{"compound": "Ta3Nb2CrC6 (tantalum niobium chromium carbide)", "space_group": "P3m1, No. 156", "method": "r²SCAN", "near-Fermi-level density of states (DOS, window half-width ≈ 0.4 eV) [states/eV per atom]": 0.308, "degree of spin polarisation around E_F [%]": -2.48, "maximum local spin moment [Bohr magnetons]": 2.285}
{"compound": "Ta-W-Au compound Ta5WAu2", "space_group": "P-4m2, No. 115", "method": "PBEsol", "near-Fermi-level density of states (DOS, window half-width ≈ 0.4 eV) [states/eV per atom]": 1.095, "formation energy referenced to the Pm-3n phases of W3Au and Ta3Au [meV atom⁻¹]": -0.217}
{"compound": "(110) Pd2LaGeSb surface", "space_group": "P4/nmm, No. 129", "system": "8.9 Å film", "method": "r²SCAN", "work function φ [eV]": 4.11}
{"compound": "Ir-Rh-In compound IrRh2In3", "system": "slab model of the (010) surface, about 13 Å thick ({110} on the underlying cubic axes), with Tl for the outermost In", "method": "HISS+SOC", "near-Fermi-level density of states (DOS, window half-width ≈ 0.2 eV) [states/eV per atom]": 0.341}